[DFT (LDA)] manganese hafnium oxide MnHfO3 (R3c, No. 161) (remark: not the ground state; doubtful: it includes the strain energy of another functional's geometry): ΔHf = -2.8 eV per atom
[TPSS] rocksalt LaSb (Fm-3m, No. 225), at 2 GPa: near-Fermi-level density of states (DOS, window half-width ≈ 0.2 eV) = 0.149 states/eV per atom
[PBE+D3(BJ)] NbWMo2S8 (P3m1), +2% biaxial strain in the (0001) plane: average volume per atom = 18 Å3/atom
[PET-OMAD-S (machine-learned potential)] hafnium zirconium niobium oxide Hf2ZrNbO8 (Pmm2, No. 25): average volume per atom = 11 Å3/atom